{"formula": "In4Bi3PS4", "sg": "Cm", "xc": "PET-OMAD-S (machine-learned potential)", "remark": "without LO-TO splitting", "top optical phonon [cm-1]": 309}
{"formula": "VS₂H", "sg": "R3m, No. 160", "xc": "DFT-LDA", "remark": "without LO-TO splitting", "top optical phonon [cm-1]": 1387}
{"formula": "HfMnPd6", "sg": "P4/mmm", "xc": "DFT (PBEsol)", "remark": "without LO-TO splitting", "top optical phonon [cm-1]": 215}
{"formula": "Ir4PdNi", "sg": "Amm2", "xc": "MACE-MPA-0 (machine-learned potential)", "remark": "without LO-TO splitting", "top optical phonon [cm-1]": 190}
{"formula": "Tl2Ga2Se3S", "sg": "Fmm2", "xc": "PET-MAD-S 1.6 (machine-learned potential)", "remark": "without LO-TO splitting", "top optical phonon [cm-1]": 334}
{"formula": "hunchunite (PbAu₂)", "xc": "AM05", "remark": "without LO-TO splitting", "top optical phonon [cm-1]": 185}
{"formula": "zinc titanium chloride ZnTiCl₆", "sg": "Fm-3m, No. 225", "xc": "PET-MAD-S 1.6 (machine-learned potential)", "remark": "without LO-TO splitting", "top optical phonon [cm-1]": 379}
{"formula": "Fe2PtNi4", "sg": "Imm2", "xc": "PET-OMat-S (machine-learned potential)", "remark": "without LO-TO splitting", "top optical phonon [cm-1]": 259}
{"formula": "HfGe₂Si₃N₈", "sg": "Cc, No. 9", "xc": "PET-MAD-S 1.6 (machine-learned potential)", "remark": "without LO-TO splitting", "top optical phonon [cm-1]": 1026}
{"formula": "MnRu2In3", "sg": "P4/mmm", "xc": "PET-OMat-S (machine-learned potential)", "remark": "without LO-TO splitting", "top optical phonon [cm-1]": 194}
{"formula": "Be-Hf compound Be₂Hf", "sg": "P6/mmm, No. 191", "case": "under uniaxial strain of +2.25% in the [11-20] direction, other dimensions fixed", "xc": "DFT (PBEsol)", "remark": "without LO-TO splitting", "top optical phonon [cm-1]": 622}
{"formula": "PtK₂I₃Br", "sg": "Amm2, No. 38", "xc": "DFT (r2SCAN)", "remark": "without LO-TO splitting", "top optical phonon [cm-1]": 201}